First-principles data

r2SCAN+rVV10 predicts that BaSr₃Pd [Pmn2₁] has a formation energy per atom of -0.27 eV atom⁻¹.